compound	space group	theory	calculated smallest valence-to-conduction band separation at the same k-point [eV]
tetragonal CaRbBrCl$_2$	No. 99	HSE	6.19